{"compound": "ordered Cs₀.₂₅Rb₀.₇₅Br", "space_group": "Pm-3m, no. 221", "method": "r2SCAN+rVV10", "energy above hull [meV/atom]": 24, "cohesive energy [eV/atom]": 3.13, "density [g/cm³]": 3.49}